Calculated properties

Crystal	Symmetry	System	Method	Remark	Magnetic moment per atom [μB/atom]
intermetallic Mn2V2Cr3Ru	Pmmm	-	LDA	-	0.20
Mn2IrCo2PdGa2	P-4m2	at a pressure of 4 GPa	TASK	-	1.24
cadmium vanadium fluoride CdVF6	Fm-3m	spin-polarized, FM	HSE06	-	0.12
intermetallic Ni2Cu3	Immm	biaxially strained by +1% in the (100) plane	HISS	doubtful: the cells may be in different spin or electronic states, so their differences needn't come from the stated change	0.38
RbReO3Cl	P2_1/m	-	PBEsol+SOC	-	0.04
U2N2Te	I4/mmm	applied [100]–[001] shear of +3.6%	LDA	-	0.79
LaCoNb2O7Br	P4/mmm	biaxially strained by -0.75% in the (001) plane	r²SCAN	-	0.25
sodium chromium hydride Na3CrH6	C2/m	under biaxial strain of -1.5% in the (001) plane, other dimensions fixed	r²SCAN	-	0.30